1. KOH·4H2O [P21/c]: r2SCAN+rVV10 modulus of elasticity in shear 7.5 GPa, elastic modulus 20.2 GPa, Poisson's ratio (μ) 0.34, crystallographic density Dx 1.62 g/cm3, modulus of hydrostatic compression 20.3 GPa, universal anisotropy 0.82
2. K3NpSc2Te6 [C2/m]: r2SCAN+rVV10 shifted to the HSE06 gap static refractive index n(0) 2.61, ε∞ 6.79, real refractive index (589 nm) 3.20, double refraction at long wavelengths 0.316, 589 nm birefringence 0.880, threshold energy for direct absorption of 1 per micrometer 1.83 eV
3. CoHf2Ni [Amm2]: r2SCAN meta-GGA enthalpy of formation -0.39 eV atom⁻¹
4. Nb2S4Se2V [P3m1]: r2SCAN+rVV10 plasma frequency 1.33 eV, rms electron group velocity at EF 2.08 ×10⁵ m/s, ρλ 71.9 ×10⁻¹⁶ Ω m², minimum plasma frequency 0.33 eV, largest principal value of ωp 1.61 eV, product of resistivity and electron mean free path along the most favourable axis 49.8 ×10⁻¹⁶ Ω m²